DFT results

We ran r2SCAN+rVV10 on monoclinic InSe (space group C2/m) and found that its electron effective mass m* is 0.26 m_0. When InSe (phase not stated) is measured, the electron mass is 0.143 m_e.

When Ba₄SrMn₂O₉ (space group P321, no. 150) is calculated with r2SCAN+U, the electron effective mass m* is 22.00 m_0.

We ran r2SCAN+U on Sr₁₀CoFe₄Mo₅O₃₀ (space group P1, no. 1) and found that its electron effective mass m* is 3.10 m_0.

We ran r²SCAN on Nb₂SbO₇F (space group Cmmm, no. 65) and found that its electron effective mass m* is 0.37 m_0.

When YMnFeO5 (space group Pbam) is calculated with r2SCAN+U, the electron effective mass m* is 2.40 m_0.

When Ca₂MoN₃ (space group P1̄, no. 2) is calculated with r²SCAN, the electron effective mass m* is 1.00 m_0.

When Sn₄SI₆ (space group C2/m, no. 12) is calculated with r2SCAN+rVV10, the electron effective mass m* is 0.43 m_0.

We ran r2SCAN+rVV10 on C12H10CdN6O3 (space group P-1) and found that its electron effective mass m* is 7.20 m_0.

We ran r2SCAN+rVV10 on SrCa₂Se₃ (space group P3̄m1, no. 164) and found that its electron effective mass m* is 0.40 m_0.

We ran r²SCAN on 2H delafossite copper aluminum dioxide and found that its electron effective mass m* is 0.75 m_0.

We ran r²SCAN on Rb₂NpO₂F₄ (space group C2/m, no. 12) and found that its electron effective mass m* is 28.00 m_0.

When Ca₃FeCl₈ (space group C222, no. 21) is calculated with r2SCAN+U+rVV10, the electron effective mass m* is 32.00 m_0.

We ran r2SCAN+rVV10 on C₅H₆MnN₈ (space group Fdd2, no. 43) and found that its electron effective mass m* is 8.70 m_0.

We ran r2SCAN+U+rVV10 on AgMnH₂Cl₈ (space group C2/m, no. 12) and found that its electron effective mass m* is 3.10 m_0.

We ran r2SCAN+rVV10 on Ca₃PBr₃ (space group I4₁32, no. 214) and found that its electron effective mass m* is 0.66 m_0.

We ran r²SCAN on Tl(SO₄)(OH) (space group P1, no. 1) and found that its electron effective mass m* is 0.53 m_0.

We ran r2SCAN+rVV10 on NH₄HF₂ (space group Pmna, no. 53) and found that its electron effective mass m* is 0.56 m_0.

We ran r²SCAN on Rb₂PdH₄ (space group P4₂/mnm, no. 136) and found that its electron effective mass m* is 1.00 m_0.

When Ca₂CdP₂ (space group Cmc2₁, no. 36) is calculated with r²SCAN, the electron effective mass m* is 0.46 m_0.

When Hg₄AsI₅ (space group Cmce, no. 64) is calculated with r2SCAN+rVV10, the electron effective mass m* is 0.21 m_0.

We ran r²SCAN on K₂LiRhH₆ (space group P3̄m1, no. 164) and found that its electron effective mass m* is 0.84 m_0.

We ran r2SCAN+rVV10 on C₇H₇CeN₂O₈ (space group P1̄, no. 2) and found that its electron effective mass m* is 7.20 m_0.

We ran r²SCAN on Rb₂SnO₂ (space group P2₁2₁2₁, no. 19) and found that its electron effective mass m* is 1.50 m_0.

When Li₃NdHo₂Se₆ (space group C2/m, no. 12) is calculated with r²SCAN, the electron effective mass m* is 0.45 m_0.